Task: estimate the HSE06 on r2SCAN geometries result for β-Ga2O3 (C2/m) with F on 1.67% of the O sites (9.5×10²⁰ cm⁻³) (periodic array of neutral dopants, site beside 3 Ga (1 of them tetrahedral), at the undoped r2SCAN lattice, site symmetry m, no spin-orbit coupling) (remark: this method missed its lab check; another form is close in energy, and other methods may prefer it).
Answer: optical (conductivity) effective mass of electrons in the a direction (undoped host, RBA, same carrier density) 0.424 m_e, rigid-band electron optical mass along [010] of the dopant-free host at the same carrier concentration 0.410 m_e and optical mass for E ⊥ ab in the rigid-band model of the undoped crystal at matched electron density 0.405 m_e

Q: What does TASK on r2SCAN geometries give for β-Ga2O3 (C2/m) with Br on 5.56% of the O sites (3.2×10²¹ cm⁻³) (periodic array of neutral dopants, site beside 3 Ga (1 of them tetrahedral), at the undoped r2SCAN lattice, no spin-orbit coupling) (remark: the same calculation in HSE06 missed its lab check; forms that distort the whole host were lower)?
A: The optical (conductivity) effective mass of electrons in the a direction (undoped host, RBA, same carrier density) is 0.648 m_e, the rigid-band electron optical mass along [010] of the dopant-free host at the same carrier concentration is 0.576 m_e and the optical mass for E ⊥ ab in the rigid-band model of the undoped crystal at matched electron density is 0.571 m_e.

Task: estimate the TASK on r2SCAN geometries result for beta-Ga2O3 (C2/m) containing 1.6×10²¹ silicon atoms per cubic centimeter in place of 4.17% of its gallium atoms (periodic array of neutral dopants, site beside 4 O, at the undoped r2SCAN lattice, site symmetry m, no spin-orbit coupling) (remark: the same calculation in HSE06 missed its lab check).
Answer: optical (conductivity) effective mass of electrons in the a direction (undoped host, RBA, same carrier density) 0.517 m_e, rigid-band electron optical mass along [010] of the dopant-free host at the same carrier concentration 0.482 m_e and optical mass for E ⊥ ab in the rigid-band model of the undoped crystal at matched electron density 0.480 m_e

Task: estimate the LAK on r2SCAN geometries result for beta-Ga2O3 (C2/m) containing 1.6×10²¹ fluorine atoms per cubic centimeter in place of 2.78% of its oxygen atoms (periodic array of neutral dopants, site beside 3 Ga (1 of them tetrahedral), at the undoped r2SCAN lattice, site symmetry m, no spin-orbit coupling) (remark: the same calculation in HSE06 missed its lab check; another form is close in energy, and other methods may prefer it).
Answer: optical (conductivity) effective mass of electrons in the a direction (undoped host, RBA, same carrier density) 0.498 m_e, rigid-band electron optical mass along [010] of the dopant-free host at the same carrier concentration 0.478 m_e and optical mass for E ⊥ ab in the rigid-band model of the undoped crystal at matched electron density 0.475 m_e